First-principles data

## Ca₅Sb₂Te₃Cl₁₀ (space group R3̄m)
r2SCAN+rVV10 results
magnetic moment: 0.0 μB per atom

## Li₇N₂Cl (space group R3m)
r2SCANh results
magnetic moment: 0.0 μB per atom